[DFT (r2SCAN)] La₂MgTiO₆ (lanthanum magnesium titanate) in #148: electron effective mass = 3.00 electron masses
[DFT (r2SCAN)] T-La2CuO4 in I4/mmm: electron effective mass = 1.60 electron masses